{"compound": "Na6LiAgS4", "space_group": "C2/m", "method": "revPBE", "calculated energy band gap [eV]": 2.62}
{"compound": "trigonal tin(IV) oxide (SnO2)", "space_group": "P3221, #154", "method": "HSE06@PBE", "calculated energy band gap [eV]": 3.28, "experimental value": "SnO2 (P42/mnm): band gap = 3.7 eV (n-type)"}